First-principles data

hexagonal La2O3 (P-3m1), Al on La's site next to interstitial H, charge 0, spin 1/2, about C1 symmetry, nucleus: Al with 4 O at 1.79 to 1.80 Å, part of the defect, 4.08 Å from the atom with the most spin by r2SCAN on HSE06 geometries (remark: this charge is never the stable one; the cell is far too small for this state) → ²⁷Al quadrupolar coupling constant 6.80 MHz, spin density integrated over the atom's Voronoi cell 0.003 electrons